DFT results

crystal  case  method  remark  log10 of the reactive sticking probability at 250 °C
clean Mo(110)  reaction AlCl3 → AlCl* + Cl* + Cl*, 1.12 nm² cell, gas at 10 Pa  transition-state theory on optB88-vdW//r2SCAN+rVV10  r2SCAN+rVV10 missed its lab check on sticking probabilities; an upper limit; no saddle was found  0.0
TiN(111) with θ(O) = 1 at the next N sites and θ(H) = 1/3 on top of the O  reaction O-H* + Zr(NMe2)4 → O-Zr(NMe2)3* + HNMe2 (with further changes of bonds; Zr(NMe2)4 = tetrakis(dimethylamido)zirconium), 0.93 nm² cell, gas at 10 Pa  transition-state theory on r2SCAN+rVV10  this method missed its lab check on sticking probabilities; a lower, reacted state exists; an upper limit; no saddle was found  0.0